With DD-RSH-CAM, we obtain for platinum substituting for tantalum in ferroelectric lithium tantalate (remark: a charge may not be stable) a zero-phonon line for electron capture in charge state 0 of 4.17 eV, a dFC (electron capture, initial charge state 0) of 1.43 eV, a mean phonon energy ħω for electron capture at q = 0 of 58 meV, a lower bound on the Huang–Rhys factor S for electron capture in charge state 0 of 24.7, a classical electron capture barrier ΔEb (initial charge 0) of 1.32 eV and an emission peak energy for radiative electron capture in charge state 0 of 2.75 eV. With HSE, we obtain for manganese substituting for gallium in ZB gallium(III) arsenide (net charge 0, S = 2 spin state, roughly trigonal (C_3v)) a combined contribution of all arsenic atoms to the net spin magnetisation of -0.68 electrons, a combined contribution of all gallium atoms to the net spin magnetisation of 0.07 electrons and a combined contribution of all manganese atoms to the net spin magnetisation of 4.61 electrons.